According to r2SCAN+rVV10, CeCmPo6 (space group Amm2) has a computed 1L band gap of 0.00 eV.
At the r2SCAN+rVV10 level, lithium fluorosulfonate (LiSO3F) (space group C2/m) shows a computed 1L band gap of 7.07 eV.
According to r2SCAN+rVV10, ScPSe2S2 (space group P-1) has a computed 1L band gap of 1.78 eV and a computed smallest direct gap of the isolated layer of 1.81 eV.
According to r2SCAN+rVV10, silver telluride (Ag2Te) (space group P42_12) has a computed 1L band gap of 1.01 eV and a computed Eg (monolayer, with SOC) of 0.89 eV.